Simulation summary

film of trigonal CuScS2(11-20) on TiO2(110) (P4_2/mnm)
functional: r²SCAN+rVV10
work of separation: 1.14 J m⁻²
d_min (film–substrate): 2.06 angstrom
interface dipole Δ: -0.0110 eV

Ni2PdSi (nickel palladium silicide) (No. 63)
functional: r²SCAN+rVV10
W_adh with MgO(001) (DFT, r²SCAN+rVV10): 1.16 J m⁻²
interfacial energy with MgO(001) (r2SCAN+rVV10): 2.30 J m⁻²
adhesion-to-cohesion ratio for contact with MgO(001) at the r²SCAN-rVV10 level: 0.27

trigonal ZrSe2(0001) deposited on hexagonal BN(0001)
functional: r²SCAN+rVV10 with HSE06 band edges
hole barrier from the film into the substrate: 0.834 eV
electron barrier from the substrate into the film: -3.84 eV

Sr(111) on HfC(110) (rock salt structure)
functional: r²SCAN+rVV10
equilibrium interfacial distance d0: 2.02 angstrom

AgCuAl2Te4 (silver copper aluminum telluride) (No. 82)
functional: r2SCAN
B0: 52 GPa

In0.9375Ga0.0625As0.9375Sb0.0625–In0.625Al0.0625Ga0.3125As0.75Sb0.25 heterointerface grown on InAs(001)
functional: HSE06 with spin–orbit coupling
hole barrier from the first layer into the second layer: -0.164 eV
calculated band gap Eg of the first layer: 0.202 eV

Fm-3m MgO(100) on F-43m GaSb(110)
functional: r²SCAN+rVV10 with HSE06 band edges
hole barrier from the film into the substrate: -2.03 eV
electron barrier from the substrate into the film: 4.05 eV

rock salt-type LiCl(110)–Zn(0001) interface
functional: r²SCAN+rVV10 with HSE06 band edges
n-type Schottky barrier: 3.83 eV

face-centered cubic Co, partner: MgO(001), face: (1 0 0)
functional: r2SCAN
work of adhesion to the (001) face of MgO calculated with the r²SCAN meta-GGA: 0.50 J m⁻²

AlAs1−xPx (x = 0.125)–InxGa1−xP (x = 0.875) heterointerface grown on AlAs(001)
functional: HSE06 with spin–orbit coupling
electron barrier from the first layer into the second layer: -0.225 eV
hole barrier from the first layer into the second layer: -0.237 eV
calculated band gap Eg of the first layer: 1.95 eV
calculated band gap Eg of the second layer: 1.49 eV

film of hexagonal WSe2(0001) on cubic Ge(100)
functional: r²SCAN+rVV10
work of separation: 0.391 J m⁻²
d_min (film–substrate): 2.91 angstrom
interface dipole Δ: -0.200 eV

antifluorite Na2Te(110) deposited on tetragonal CuInSe2(101)
functional: r²SCAN+rVV10 with HSE06 band edges
hole barrier from the film into the substrate: -0.943 eV
electron barrier from the substrate into the film: 1.04 eV

film of tetragonal HgCdTe2(001) [zincblende (100)] on tetragonal CaHI(001)
functional: r²SCAN+rVV10
work of separation: 0.190 J m⁻²
d_min (film–substrate): 3.75 angstrom
interface dipole Δ: 0.0885 eV

film of orthorhombic Mo2C(010) on cubic CsCl(110)
functional: r²SCAN+rVV10
d_min (film–substrate): 2.59 angstrom
interface dipole Δ: 2.83 eV

hexagonal NiSb(10-10) contact to cubic AlP(100)
functional: r²SCAN+rVV10 with HSE06 band edges
remark: this method failed a lab check: a barrier's change between two metals on one substrate
n-type Schottky barrier: 0.961 eV
p-type Schottky barrier: 1.30 eV

SrMgGe (P4/nmm)
functional: r2SCAN
density: 3.91 g cm⁻³
E_coh per atom: 3.10 eV atom⁻¹
DOS at EF: 0.019 per eV per atom

Rh2Ge contact on InGaAs2(001)
functional: r2SCAN
interfacial energy: 0.828 J m⁻²

cubic ZnAl2O4(110) deposited on cubic PbTiO3(110), coincidence cell 2
functional: r²SCAN+rVV10 with HSE06 band edges
hole barrier from the film into the substrate: -0.543 eV
electron barrier from the substrate into the film: 2.79 eV

film of trigonal Sc2C(0001) on trigonal Te(10-10)
functional: r²SCAN+rVV10
remark: this method failed a lab check: work of separation
work of separation: 2.86 J m⁻²

film of cubic CoGa(111) on fcc Cu(110), coincidence cell 4
functional: r²SCAN+rVV10
work of separation: 3.92 J m⁻²
d_min (film–substrate): 2.32 angstrom
CPD: -0.0239 eV

MoS2/MoTeS bilayer
functional: r²SCAN+rVV10 with HSE06 band edges
remark: this method failed a lab check: barrier for holes
hole barrier from the bottom layer into the top layer: 0.0121 eV

rock salt-type KCl(110)–Bi(0001) interface
functional: r²SCAN+rVV10 with HSE06 band edges
n-type Schottky barrier: 3.10 eV

In3Y on top of a-SiO2
functional: r2SCAN
remark: a learned potential made the glass
Φm,eff: 3.84 eV
Φm,vac (separated metal slab): 3.64 eV
ideal work of separation with unrelaxed surfaces: 0.675 J m⁻²

film of cubic CaO(100) on cubic Si(111), coincidence cell 3
functional: r²SCAN+rVV10
d_min (film–substrate): 1.75 angstrom